First-principles data

compound  symmetry  system  functional  remark  isotropic ¹¹⁵In hyperfine coupling a [MHz]  axial ¹¹⁵In hyperfine coupling b (A∥ = a + 2b) [MHz]
bixbyite indium sesquioxide  No. 206  interstitial nitrogen, charge +2, spin 1/2, about C1 symmetry, nucleus: In with 5 O at 2.09 to 2.23 Å and 1 N at 2.29 Å, 2.29 Å from the atom with the most spin  PBEsol on HSE06 geometries  the isotropic part lacks core polarization  68.5  3.50